When COOH(a) → CO(a) + OH(a), RhAl(110), Al/Rh termination is calculated with harmonic transition-state theory on rev-vdW-DF2 (remark: this method missed its lab check on barriers; the saddle is mainly another motion than the bond's breaking), the log10 of the forward rate constant in s⁻¹ at 200 °C is 7.7, the log10 of the forward rate constant in s⁻¹ at 300 °C is 8.7, the log10 of the forward rate constant in s⁻¹ at 400 °C is 9.4 and the base-10 logarithm of the per-site reverse rate constant in s⁻¹ at 300 °C and unit coverages is -0.7.
When scission of CHC* into C2* and H* on Si-terminated MnP-type RhSi(011) (cell axes ordered b < a < c) is calculated with harmonic transition-state theory on rev-vdW-DF2 (remark: this method missed its lab check on barriers), the log10 of the forward rate constant in s⁻¹ at 200 °C is -4.6, the log10 of the forward rate constant in s⁻¹ at 300 °C is -1.4, the log10 of the forward rate constant in s⁻¹ at 400 °C is 0.8 and the base-10 logarithm of the per-site reverse rate constant in s⁻¹ at 300 °C and unit coverages is 5.2.
When the reaction Ru(tmm)* → Ru(CH2C(CH)CH2)* + H* on Ru(0001) precovered with 11.8 O per nm² (1.02 nm² cell, tmm: trimethylenemethane) is calculated with harmonic transition-state theory on optB88-vdW//rev-vdW-DF2 (remark: the same calculation in rev-vdW-DF2 missed its lab check on clean surfaces' barriers; the layer rearranges into a higher form than its reference, and a lower one may exist), the log10 of the forward rate constant in s⁻¹ at 200 °C is -5.6, the log10 of the forward rate constant in s⁻¹ at 300 °C is -2.4, the log10 of the forward rate constant in s⁻¹ at 400 °C is -0.2 and the base-10 logarithm of the per-site reverse rate constant in s⁻¹ at 300 °C and unit coverages is 7.2.
When CH$_{3}$C(CH$_{2}$)N(a) → CH$_{3}$C(CH)N(a) + H(a) on the Mo(321) facet is calculated with harmonic transition-state theory on optB88-vdW//rev-vdW-DF2 (remark: the same calculation in rev-vdW-DF2 missed its lab check on barriers), the log10 of the forward rate constant in s⁻¹ at 200 °C is 9.3, the log10 of the forward rate constant in s⁻¹ at 300 °C is 10.1, the log10 of the forward rate constant in s⁻¹ at 400 °C is 10.6 and the base-10 logarithm of the per-site reverse rate constant in s⁻¹ at 300 °C and unit coverages is 3.4.